First-principles data

Q: What does GGA-PBEsol give for SnGe2SiO8 (space group P-1)?
A: The formation energy is -1.9 eV/atom.

Q: What does LDA give for PtHfSi2 (space group Pmn2_1) (remark: doubtful: it includes the strain energy of another functional's geometry)?
A: The formation energy is -0.7 eV/atom.

Task: estimate the r²SCAN result for AlGaAs2 (space group Cm) (remark: doubtful: it includes the strain energy of another functional's geometry).
Answer: formation energy -0.5 eV/atom

Q: What does rev-vdW-DF2 give for Pt3SeS5 (space group P3m1)?
A: The formation energy is -0.5 eV/atom.